formula & symmetry & system & functional & result \\
\hline
ordered Ba$_{0.5}$Ca$_{0.5}$RuO$_{3}$ & P4/mmm & - & DFT-PBE & enthalpy of formation -1.7 eV per atom \\
ordered Hf$_{0.5}$Zr$_{0.5}$Se$_{1.5}$Te$_{0.5}$ & P3m1 & (0001)-plane biaxial strain: -1% & r²SCAN+D3(BJ) & average DOS within approximately ±0.2 eV of the Fermi level 0.156 states/eV per atom \\